Simulation summary

crystal, case, method, remark, result
bare Cu(111), "HfI4 adsorbed on a full inhibitor layer of 3-hexyne (bound by hexyne → C6H9* + ½ H2; 2.7 per nm²), less one molecule per cell,, 1.48 nm² cell", transition-state theory on optB88-vdW//r²SCAN+rVV10, "not checked against measurements; the inhibitors move aside, over an unknown barrier; with estimated vibrations", Arrhenius parameter E_a of molecular desorption at 250 °C 2.15 eV; log10 of the first-order rate constant for molecular desorption in s⁻¹ at 150 °C -7.4; log10 of the first-order rate constant for molecular desorption in s⁻¹ at 250 °C -2.5; log10 of the first-order rate constant for molecular desorption in s⁻¹ at 350 °C 0.8
"amorphous multicomponent oxide with In, Ga and Zn cations in a mole ratio of 1:1:4", "In atom (with a share of the trapped electrons; neighbours O at 2.14, 2.17, 2.22 and 2.24 Å; nearest metal In at 2.90 Å; 4.18 Å from the defect) at interstitial H (charge -1; as a hydroxyl; nearest metals Zn at 2.2 Å, Zn at 2.7 Å, In at 2.7 Å, Zn at 2.7 Å and Zn at 2.8 Å)", r2SCAN meta-GGA, "not checked against measurements; a learned potential made the glass; it may ionize in a larger cell; metals trap two of the electrons, and in HSE06 such forms are almost never as stable as charge +1; without the cell's charged background, about 0.2 eV higher per unit of positive charge; with the core hole its sign may differ", initial-state ΔBE(In 1s) vs. the In mean in the defect-free film 0.01 eV; initial-state ΔBE(In 1s) vs. the same atom without the defect 0.11 eV